| crystal | space group | theory | result |
|---|---|---|---|
| PtZnGe2 | No. 164 | DFT-PBE | density 9.018 g/cm³; mean distance to the closest neighbouring atom 2.588 Å; lattice parameter a 4.087 Å; c 5.164 Å; Ge-site bond length averaged over the 6 nearest neighbours 2.696 Å |
| hafnium germanate (HfGeO4) | No. 47 | DFT-PBE | density 7.652 g/cm³; mean distance to the closest neighbouring atom 1.983 Å; lattice parameter a 3.082 Å; b-axis length 6.634 Å; c 6.689 Å; Hf-site bond length averaged over the 6 nearest neighbours 2.054 Å |
| GaBNP | No. 187 | PBE+D3(BJ) | density 3.513 g/cm³; mean distance to the closest neighbouring atom 1.848 Å; lattice parameter a 3.202 Å; c 6.684 Å; Ga-site bond length averaged over the 3 nearest neighbours 1.848 Å |
| ordered Hg0.5Zn0.5Se | No. 160 | DFT-PBE | density 6.495 g/cm³; mean distance to the closest neighbouring atom 2.561 Å; lattice parameter a 4.234 Å; c 41.89 Å; Se-site bond length averaged over the 4 nearest neighbours 2.605 Å |
| Zr2NbC3 | No. 164 | DFT-PBE | density 6.951 g/cm³; mean distance to the closest neighbouring atom 2.300 Å; lattice parameter a 3.272 Å; c 8.025 Å; Zr-site bond length averaged over the 6 nearest neighbours 2.337 Å |
| YGdO3 | No. 156 | DFT-PBEsol | density 7.202 g/cm³; mean distance to the closest neighbouring atom 2.278 Å; lattice parameter a 3.672 Å; c 5.810 Å; Y-site bond length averaged over the 7 nearest neighbours 2.366 Å |
| CaZrGa2Si2 | Imm2 | DFT-PBE | density 4.739 g/cm³; mean distance to the closest neighbouring atom 2.567 Å; lattice parameter a 3.987 Å; b-axis length 4.062 Å; c 14.15 Å; avg. 1NN shell distance (Ga site) 2.327 Å |
| TaSb2BiO10 | No. 38 | DFT-PBEsol | density 5.462 g/cm³; mean distance to the closest neighbouring atom 1.918 Å; lattice parameter a 7.059 Å; b-axis length 7.063 Å; c 9.677 Å; Bi-site bond length averaged over the 5 nearest neighbours 2.045 Å |
| ordered In0.5Al0.5P | No. 156 | DFT-PBEsol | density 3.708 g/cm³; mean distance to the closest neighbouring atom 2.412 Å; lattice parameter a 3.999 Å; c 6.588 Å; In-site bond length averaged over the 4 nearest neighbours 2.512 Å |
| WMoIr3Al7 | No. 149 | DFT-PBE | density 9.677 g/cm³; mean distance to the closest neighbouring atom 2.651 Å; lattice parameter a 4.953 Å; c 8.443 Å; Ir-site bond length averaged over the 12 nearest neighbours 2.763 Å |
| SiAs2CSe5 | No. 156 | rev-vdW-DF2 | density 5.374 g/cm³; mean distance to the closest neighbouring atom 2.538 Å; lattice parameter a 3.702 Å; c 15.22 Å; Si-site bond length averaged over the 6 nearest neighbours 2.633 Å |
| TaVN2 | No. 38 | DFT-PBEsol | density 11.25 g/cm³; mean distance to the closest neighbouring atom 2.114 Å; lattice parameter a 5.520 Å; b-axis length 2.845 Å; c 14.66 Å; V-site bond length averaged over the 6 nearest neighbours 2.115 Å |